{"compound": "hydroxylated m-ZrO₂(-111) at a bridging OH coverage of 4.5 nm⁻²", "system": "surface Zr atom (bonded to 6 O, and to N of the adsorbate; 1.1 Å below the adsorbate-free surface's top heavy atom) beside the adsorbed product of the step O-H* + Ta(NtBu)(NEt2)3 → O-Ta(NtBu)(NEt2)2* + HNEt2, coverage 0.75 per nm²", "method": "r2SCAN ΔSCF on r2SCAN+rVV10 geometries", "remark": "its lab check passed, but had no case like this; its calibration, in a metal, may not carry over; the product may have lower forms; less sure for a transition metal in a compound", "core-level Zr 3d5/2 binding energy (from the vacuum level of the adsorbate-free surface, calibrated to one measured line) [eV]": 186.10}